First-principles data

Calculations on RbCeBeSe4 [P21/m] with r²SCAN+rVV10 yield a volume per atom of 27 Å³ per atom.
With r²SCAN+rVV10, we obtain for monoclinic Br4 Hg1 K1 Li1 [P2₁/m, #11] a volume per atom of 29 Å³ per atom.
With r²SCAN+rVV10, we obtain for monoclinic Br4 Li1 Th1 [P2/m, #10] a volume per atom of 30 Å³ per atom.
Calculations on Na3Tl3RuO8 [C2/m] with DFT-r2SCAN yield a volume per atom of 14 Å³ per atom.